Simulation summary

Within r²SCAN-D4//ωB97X-D3(BJ), the gas-phase dissociative electron attachment e⁻ + Ti(C5Me5)(OMe)2 → Ti(OMe)2⁻ + C5Me5 (remark: not checked against measurements) is found to have a thermochemical threshold energy at 0 K of 3.45 eV.
Ru_i in ferroelectric orthorhombic hafnium oxide was studied in r²SCAN with HSE06 band edges (remark: a lower state may be missing; a further charge may be stable), where its lowest stable charge equals -2 e.